cubic BN by PW91 → CBM effective mass 0.39 m_0
Si2N2O (space group Cmc21), +1% uniaxial strain along [010] by PBE0@PBE → computed direct band gap 7.234 eV